compound  system  method  remark  reaction energy (each species adsorbed separately) [eV]
the reaction CH2CNC* → CH2C* + CN* on Co/Si-terminated CoSi(100)  -  r²SCAN+rVV10//rev-vdW-DF2  not checked against measurements; the slab's lower magnetic state isn't used  0.35
the reaction Ru(tmm)(CO)3* + O* → Ru(CO)3* + CH2C(CH2)CH2O* on Ru(10-15)  tmm: trimethylenemethane  optB88-vdW//rev-vdW-DF2  this method puts whole depositions too far uphill  0.33